DFT results

We ran LAK on r2SCAN geometries on heavily Al-doped In2O3 (Ia-3) with 1.56% substitution on the In sublattice (4.8×10²⁰ cm⁻³) (ordered neutral dopants, site CN = 6 (O neighbors), undoped-host lattice (r2SCAN), site sym. -3, w/o SOC) (remark: not checked against measurements; another form is close in energy, and other methods may prefer it) and found that its v_doped/v_undoped (conduction band velocity, supercell folding corrected, at the filling level for one electron per dopant) is 1, its unfolded conduction-band spectral weight at the Fermi level expected for one electron per dopant is 100 %, its aluminum admixture in the conduction band at the level reached if each dopant gave one electron is 0.3 % and its projected weight of the undoped conduction band on the atom to be replaced, at the level one electron per dopant would reach is 1.0 %.
We ran r2SCAN on an iridium dopant on a silicon site in 4H-SiC (h configuration on the Si sublattice, M(q = -1) = 2 μ_B, M(q = -2) = 3 μ_B) (remark: such values missed their lab check) and found that its full width at half maximum of the emission band at 0 K for hole capture at charge -2 is 0.35 eV.
We ran r2SCAN on a Zn atom (neighbours O at 1.95, 1.95, 2.03 and 2.06 Å; nearest metal Ga at 2.72 Å; 4.51 Å from the defect) at interstitial H (charge 0; as H on metal; nearest metals Zn at 1.7 Å, Zn at 1.8 Å, Zn at 3.0 Å, Zn at 3.2 Å and Zn at 3.3 Å) in amorphous gallium zinc oxide with an atomic Ga:Zn ratio of 1:5 (remark: a learned potential made the glass; this form is never the stable one in HSE06) and found that its s-projected atomic spin population (PAW sphere) is -0.001 electrons, its spin-up minus spin-down p occupancy of the atom's PAW sphere is -0.001 electrons and its on-site d spin population (PAW sphere) is 0.003 electrons.
When the gas-phase reaction MoO2Cl2 → MoOCl2 + O is calculated with RPBE//PBE0-D3(BJ) (remark: not checked against measurements), the enthalpy of reaction at 298 K is 623.9 kJ mol⁻¹.
When nonpolar layered hexagonal AlN in which the layers are held flat and boron substitutes for 25% of all cations while occupying only alternate basal layers (fully relaxed Al36B12N48 supercell) is calculated with r2SCAN+rVV10 (remark: not checked against measurements), the ΔE vs. wurtzite (B4) is 323.6 meV per formula unit.
When a neutral Mg atom interacting with a neutral Nb atom in vacuum (lowest state found, E(AB) − E(A) − E(B)) is calculated with scalar-relativistic LDA (remark: not checked against measurements), the two-body interaction energy at 0.2 Å separation is 9217.2 eV, the two-body interaction energy at 0.25 Å separation is 5690.8 eV, the two-body interaction energy at 0.3 Å separation is 3702.9 eV, the two-body interaction energy at 0.35 Å separation is 2536.0 eV, the two-body interaction energy at 0.4 Å separation is 1815.8 eV and the two-body interaction energy at 0.45 Å separation is 1338.7 eV.
We ran collision-limit rate theory on ωB97M-V//ωB97X-D3(BJ) on the gas-phase conversion of ScCl3 to Sc(SiHCl2)Cl2 via silylation by SiH2Cl2 with release of HCl (remark: not checked against measurements; no saddle was found, and the real rate may be far lower; a second search found a slower path, over a saddle) and found that its upper bound on log10(reaction probability per collision) at 100 °C (high-pressure limit) is -21.4, its upper bound on log10(reaction probability per collision) at 200 °C (high-pressure limit) is -17.0, its upper bound on log10(reaction probability per collision) at 300 °C (high-pressure limit) is -14.1 and its upper bound on log10(reaction probability per collision) at 400 °C (high-pressure limit) is -12.0.
We ran HSE06 on r2SCAN+rVV10 geometries on Y(Hf) substitutional point defect at the 180° domain wall with (110) wall plane in FE orthorhombic Pca2_1 Hf0.5Zr0.5O2 (with the tetragonal pattern reversed and the polar layers in register, cations ordered in planes that alternate along c, charge -1, defect at (0, 0, 0) of the non-polar parent's cell, one defect per 74 Å² of wall, wall moving with oxygen crossing the cation plane) (remark: not checked against measurements; depends on the cell's width; uncorrected for its images' field, which can attract the wall) and found that its overall DW propagation barrier across the defect site (easier direction) is 0.365 eV and its overall DW propagation barrier across the defect site (harder direction) is 0.408 eV.
We ran PBE0-D3(BJ)//ωB97X-D3(BJ) on the gas-phase ion-pair formation e⁻ + W(iPr)F5 → WF5⁻ + iPr⁺ + e⁻ (remark: not checked against measurements) and found that its reaction threshold energy from thermochemistry at 0 K is 6.94 eV.
When Si–O bond cleavage in Si(OH)2F-OSi(OH)3 (a cluster model of SiO2) by OH⁻ in aqueous solution (1 further explicit water, etchant at 1 mol/L, associative path) is calculated with ωB97M-V/SMD//B3LYP-D4 (remark: this method missed its lab check; with so few waters the separated reactants lie too high, so the etchant seems too reactive), the gas-phase electronic term ΔE‡_gas of the Gibbs energy of activation at 25 °C is 56.3 kJ mol⁻¹, the continuum solvation contribution to the Gibbs energy of activation at 25 °C is -12.8 kJ mol⁻¹, the ZPE correction to the activation free energy at 25 °C is -2.9 kJ mol⁻¹, the thermal enthalpy term ΔH‡_therm of the Gibbs energy of activation at 25 °C is 0.0 kJ mol⁻¹ and the entropy correction (-TΔS) to the Gibbs activation energy at 25 °C is -1.2 kJ mol⁻¹.
When the reaction [C4H12NSi]* + Ru(C6H6)(chd) → [C4H12NSi]Ru(C6H6)* + chd (Ru(C6H6)(chd) = (benzene)(1,3-cyclohexadiene)ruthenium) at a full inhibitor layer of bis(dimethylamino)dimethylsilane (bound by SiMe2(NMe2)2 + H* → SiC4H12N* + C2H7N; 2.1 per nm²) on amorphous SiO2 with 4.1 OH per nm² (1.45 nm² cell, gas at 10 Pa) is calculated with transition-state theory on optB88-vdW//r2SCAN+rVV10 (remark: not checked against measurements; from a constrained structure, not a true saddle; one patch of a glass that a learned potential made; the separated products may be too high; the slab has a lower form; the true top may be higher; with estimated vibrations), the lg(r_net / s⁻¹) per site, competing pathways excluded, T = 150 °C is -28.0, the lg(r_net / s⁻¹) per site, competing pathways excluded, T = 250 °C is -23.0 and the lg(r_net / s⁻¹) per site, competing pathways excluded, T = 350 °C is -19.5.
When an O atom (bonded to 2 Ga and 1 Zn; 3.57 Å from the defect) at an O vacancy holding two H (charge +2; as one H on metal and a hydroxyl; the missing O was bonded to 1 Ga and 3 Zn; nearest metals Zn at 1.8 Å, Zn at 1.9 Å, Zn at 2.7 Å, Ga at 3.1 Å and In at 3.4 Å) in amorphous InGaZnO4 is calculated with r2SCAN (remark: not checked against measurements; a learned potential made the glass; without the cell's charged background, about 0.2 eV higher per unit of positive charge; with the core hole its sign may differ), the ΔE_B(O 1s, initial state) with respect to the pristine-film O average is 0.29 eV and the initial-state oxygen 1s core-electron binding energy minus that of the same atom without the defect is 0.19 eV.